Task: estimate the r2SCAN+rVV10 result for Si2Cl6 adsorbed on Si(100) (2×1) reconstructed surface with every dimer atom capped by one H (A = 1.18 nm² per cell).
Answer: nearest-neighbor distance from the molecule's Si to surface H 2.76 Å